Computed values

DFT (r2SCAN) gives a neutral vacant titanium site in LaTiGe (P4/nmm) (under titanium-rich conditions) a formation energy E_f of 2.0 eV.
DFT (r2SCAN) gives a neutral H vacancy in K2Ru(SO4)2·6H2O (P21/c) (site 4e at 0.35 0.56 0.41, H-rich) a formation energy E_f of 0.5 eV.